Calculated properties

AcBi₃S₆ (P2₁/m, #11), hole trapped by its own lattice distortion by r2SCAN+rVV10 (remark: no self-trapped carrier was found) -> trapping energy 0.00 eV
Tl₃BS₃ (P2₁/m, #11), electron trapped by its own lattice distortion by r²SCAN (remark: no self-trapped carrier was found) -> trapping energy 0.00 eV
CdC₄N₂H₄Cl₂ (C2/m, #12), electron trapped by its own lattice distortion by r2SCAN+rVV10 -> trapping energy 0.36 eV, level below conduction band 0.94 eV, distortion energy 0.58 eV, hopping barrier 0.09 eV
HgP₂ (Pna2₁, #33), electron trapped by its own lattice distortion by r²SCAN (remark: no self-trapped carrier was found) -> trapping energy 0.00 eV
calcium oxalate (Pmna, #53), hole trapped by its own lattice distortion by r²SCAN -> trapping energy 1.29 eV, level above valence band 3.25 eV, distortion energy 1.96 eV
Sr₂Bi₂O₅ (P2₁/m, #11), hole trapped by its own lattice distortion by r²SCAN -> trapping energy 0.11 eV, level above valence band 1.19 eV, distortion energy 1.08 eV
Rb₂Na₃ReO₆ (C2/m, #12), hole trapped by its own lattice distortion by r²SCAN -> trapping energy 1.04 eV, level above valence band 2.50 eV, distortion energy 1.46 eV, hopping barrier 0.43 eV
WMoS₄ (P3̄m1, #164), hole trapped by its own lattice distortion by r2SCAN+rVV10 (remark: no self-trapped carrier was found) -> trapping energy 0.00 eV
Ba2MgSi2O7 (P-421m), self-trapped electron by r²SCAN (remark: no self-trapped carrier was found) -> trapping energy 0.00 eV
BaGaAlTe₄ (P4/nbm, #125), electron trapped by its own lattice distortion by r2SCAN+rVV10 (remark: no self-trapped carrier was found) -> trapping energy 0.00 eV
ScInF₄ (C2/c, #15), hole trapped by its own lattice distortion by r²SCAN -> trapping energy 0.72 eV, level above valence band 2.08 eV, distortion energy 1.36 eV, hopping barrier 0.04 eV
SiO2 (C2221), self-trapped electron by r²SCAN (remark: no self-trapped carrier was found) -> trapping energy 0.00 eV
SrSnTeO6 (P312), self-trapped hole by r²SCAN -> trapping energy 0.77 eV, level above valence band 2.05 eV, distortion energy 1.28 eV, hopping barrier 0.21 eV
CuAlSeS (I2₁2₁2₁, #24), electron trapped by its own lattice distortion by r²SCAN (remark: no self-trapped carrier was found) -> trapping energy 0.00 eV
zinc diselenite (Pbcn, #60), electron trapped by its own lattice distortion by r²SCAN -> trapping energy 1.27 eV, level below conduction band 2.98 eV, distortion energy 1.71 eV, hopping barrier 0.61 eV
yttrium scandate (Ibca, #73), hole trapped by its own lattice distortion by r²SCAN -> trapping energy 0.61 eV, level above valence band 1.72 eV, distortion energy 1.11 eV